formula; symmetry; method; result
lanthanum magnesium platinum germanide (LaMg2PtGe); I4mm; DFT (r2SCAN); "nearest-neighbour bond length d(Pt–Ge) 2.53 Å; nearest-neighbour bond length d(Mg–Pt) 2.69 Å; nearest-neighbour bond length d(La–Ge) 3.24 Å"
magnesium tin phosphide (MgSnP); C2/m; r²SCAN+rVV10; "nearest-neighbour bond length d(Sn–P) 2.51 Å; nearest-neighbour bond length d(Mg–P) 2.59 Å"
PuRhBi; Pnma; DFT (r2SCAN); "nearest-neighbour bond length d(Rh–Bi) 2.74 Å; nearest-neighbour bond length d(Pu–Rh) 2.82 Å"
K3PuV2O8; C2/m; r²SCAN+U; "nearest-neighbour bond length d(V–O) 1.67 Å; nearest-neighbour bond length d(Pu–O) 2.33 Å; nearest-neighbour bond length d(K–O) 2.65 Å"
Mg-Zr compound Mg15Zr; P-6m2; DFT (r2SCAN); "first-neighbor distance r(Mg–Mg) 3.12 Å; nearest-neighbour bond length d(Mg–Zr) 3.12 Å"
BaFe4Sb2O12; I4/m; r²SCAN+U; "nearest-neighbour bond length d(Fe–O) 1.95 Å; nearest-neighbour bond length d(Sb–O) 1.95 Å; nearest-neighbour bond length d(Ba–O) 2.78 Å"
ErDyGeCl2; P3m1; r²SCAN+rVV10; "nearest-neighbour bond length d(Er–Cl) 2.78 Å; nearest-neighbour bond length d(Dy–Cl) 2.80 Å; nearest-neighbour bond length d(Er–Ge) 2.81 Å"
Nb5Si3B; P6_3/mcm; DFT (r2SCAN); "nearest-neighbour bond length d(Nb–B) 2.30 Å; first-neighbor distance r(Nb–Nb) 2.63 Å; nearest-neighbour bond length d(Nb–Si) 2.67 Å"
potassium yttrium ruthenium hydride (KYRuH6); F-43m; DFT (r2SCAN); "nearest-neighbour bond length d(Ru–H) 1.71 Å; nearest-neighbour bond length d(K–H) 2.58 Å; nearest-neighbour bond length d(Y–H) 2.58 Å"
copper iridium fluoride (CuIrF6); C2/c; r²SCAN+U; "nearest-neighbour bond length d(Cu–F) 1.89 Å; nearest-neighbour bond length d(Ir–F) 1.92 Å"
Ta-Co-Ir compound Ta2CoIr5; Amm2; DFT (r2SCAN); "first-neighbor distance r(Ir–Ir) 2.67 Å; nearest-neighbour bond length d(Co–Ir) 2.69 Å; nearest-neighbour bond length d(Ta–Ir) 2.70 Å"
CeS2I2; C2/m; r²SCAN+rVV10; "first-neighbor distance r(S–S) 2.05 Å; nearest-neighbour bond length d(Ce–S) 2.78 Å; nearest-neighbour bond length d(Ce–I) 3.11 Å"
yttrium scandium carbide (Y12ScC7); R-3; DFT (r2SCAN); "nearest-neighbour bond length d(Y–C) 2.40 Å; nearest-neighbour bond length d(Sc–C) 2.56 Å"
scandium phosphide (Sc2P); Pnma; DFT (r2SCAN); nearest-neighbour bond length d(Sc–P) 2.63 Å
cesium cadmium chromium bromide (Cs2CdCrBr6); I4/mmm; r²SCAN+U+rVV10; "nearest-neighbour bond length d(Cr–Br) 2.55 Å; nearest-neighbour bond length d(Cd–Br) 2.63 Å; nearest-neighbour bond length d(Cs–Br) 3.82 Å"
C16H13BrO4; P-1; r²SCAN+rVV10; "nearest-neighbour bond length d(C–H) 1.08 Å; nearest-neighbour bond length d(C–O) 1.22 Å; first-neighbor distance r(C–C) 1.38 Å; nearest-neighbour bond length d(C–Br) 1.90 Å"